First-principles data

HSE06 gives Mg on Si's site next to N on O's site in alpha-quartz SiO2 (space group P3221) (charge -1, spin 1, about C1 symmetry, nucleus: O with 1 Si at 1.56 Å and 1 Mg at 1.86 Å, 2.85 Å from the atom with the most spin) a ¹⁷O principal hyperfine coupling constant (smallest in magnitude) of -4.45 MHz, a ¹⁷O A-tensor eigenvalue of intermediate magnitude of -4.77 MHz, a largest-magnitude principal value of the ¹⁷O hyperfine tensor of -14.7 MHz and a core contribution to the ¹⁷O Fermi contact term of 2.64 MHz.